Calculated properties

According to r²SCAN+rVV10, WC-type niobium nitride [P-6m2] has a theoretical band gap of 0.0 eV. As measured, NbN (phase not stated) has a band gap of 0 eV (a metal, no gap).
At the DFT (r2SCAN) level, cubic perovskite silver niobate shows a theoretical band gap of 1.7 eV. Experimentally, AgNbO3 (phase not stated) has a band gap of 2.7 eV.
According to DFT (PBE), Mo1 Si2 Ti1 [Pmc2_1] (under biaxial strain of +0.75% in the (100) plane) has a theoretical band gap of 0.0 eV.
At the vdW-DF2 level, Co1 Fe1 Mn1 Ni1 [Pmm2] shows a theoretical band gap of 0.0 eV.
At the SCAN level, Ga5 Mo2 [P4/mbm] shows a theoretical band gap of 0.0 eV.
According to DFT (LDA), Ag9 Cu1 In2 Sn4 [Cm] has a theoretical band gap of 0.0 eV.
At the DFT (LDA) level, As3 La1 O8 [Cm] shows a theoretical band gap of 1.9 eV.
At the HSE06@PBE level, Ba1 O6 Sr1 Zr2 [Amm2] shows a theoretical band gap of 5.2 eV.